{"formula": "the aqueous cleavage of the Si-O bond of Si(OH)2-O in the ring Si(OH)2O(SiH2O) (a cluster model of strained SiO2) by HF2⁻", "case": "3 further explicit waters, etchant at 1 mol/L, associative path", "xc": "B3LYP-D4/C-PCM", "remark": "this method missed its lab check", "rise in G at 25 °C evaluated between the same two points as the ωB97M-V barrier [kJ/mol]": 19.9}
{"formula": "Si–Si backbond rupture by F⁻ in an aqueous medium at a Si(100) site modeled as SiF2-Si on an edge of a Si10 cage with H termination", "case": "extra explicit waters: 3, etchant: 1 M, mechanism: associative", "xc": "B3LYP-D4/C-PCM", "remark": "this method missed its lab check", "rise in G at 25 °C evaluated between the same two points as the ωB97M-V barrier [kJ/mol]": 65.1}